Computed values

With HSE06 hybrid DFT, we obtain for oxygen vacancy near the a-Al2O3/a-SiO2 interface (2.1 Å deep in the a-Al2O3 layer measured from interface 1, bonded to 3 Al) (remark: one site in one model; this method missed its lab check) a one third of the trace of the 27Al hyperfine tensor A, atom with the most spin, charge state +1 of 713.1 MHz.